compound, symmetry, theory, remark, result
AuAg₂NaS₂, "C2/m, no. 12", HSE, -, largest normal-mode wavenumber at the simulation cell's Brillouin-zone center 346.7 cm⁻¹
Cu₂AgMo, "Pmm2, no. 25", LDA, -, density of electronic states g(E) within roughly 0.2 eV on either side of the Fermi level 0.719 states/eV per atom; mean carrier speed at the Fermi energy 2.994 10⁵ m/s
Sn6S3SeTe2, C2/m, PET-OMat-S (machine-learned potential), -, mean atomic volume 27.9 A^3/atom
Ge₂N₂S, "I4/mmm, no. 139", GGA-PBEsol, without LO-TO splitting, highest optical phonon frequency at Γ 676 cm⁻¹
InGa3P3Sb, Pm, r²SCAN, -, min. optical phonon freq. at Γ (imag. as negative) 49.23 cm⁻¹
Ga₆P₃As₂Sb, "Pmm2, no. 25", PET-MAD-S 1.6 (machine-learned potential), -, "GH 42.33 GPa; VRH Young's modulus 104.9 GPa; isotropic Poisson ratio (VRH) 0.239; Vickers hardness (empirical model) 6.392 GPa; isotropic aggregate VP 5.050 km/s; speed of sound (shear waves, polycrystal) 2.958 km/s"
RuIr₄, "I4/m, no. 87", GGA-PBEsol, -, density of electronic states g(E) within roughly 0.4 eV on either side of the Fermi level 0.901 states/eV per atom; largest normal-mode wavenumber at the simulation cell's Brillouin-zone center 221.6 cm⁻¹
ReTi₂V₉, "Cmmm, no. 65", r²SCAN, -, unit-cell edge length a 4.251 angstrom; lattice parameter b 13.01 angstrom; c-axis lattice parameter 6.035 angstrom; mass density 7.366 g/cm^3; ⟨dNN⟩ 2.566 angstrom; shortest V nearest-neighbour distance 2.510 angstrom
Ni3RhZr8, P422, GGA-PBEsol, -, B0 133 GPa
Na₄SeS, "P4/mmm, no. 123", LDA, -, theoretical electronic band gap 2.21 eV
Nb₃TaN₄O₄, "P1, no. 1", EV93, -, theoretical electronic band gap 1.86 eV
Cu₃KSSe, "P3m1, no. 156", MS0, -, orientationally averaged effective hole mass (harmonic average) 0.593 m_0